Simulation summary

HSEsol run on Al8Fe5 (No. 217), tin incorporated on the aluminum sublattice (SnAl) (11-fold site), sublattice concentration 1/16 finished: density of states within about 0.4 eV of the Fermi level = 0.303 states/eV per atom, spin polarisation near the Fermi level = -12.95 %, net spin moment of the cell = 21.01 μB, largest spin moment on one atom = 2.803 μB
DFT (LDA) run on Ag3Sn (I4/mmm), Zn substituting for Ag (site 1 of 2), 1 in 24 finished: density of states within about 0.4 eV of the Fermi level = 0.315 states/eV per atom
DFT-PBEsol run on Zr3MgN (No. 221), bismuth incorporated on the zirconium sublattice (BiZr), sublattice concentration 1/24 finished: density of states within about 0.4 eV of the Fermi level = 0.623 states/eV per atom
DFT (LDA) run on Ga2Sc5Te (No. 69), silicon incorporated on the gallium sublattice (SiGa), sublattice concentration 1/8 finished: density of states within about 0.4 eV of the Fermi level = 1.216 states/eV per atom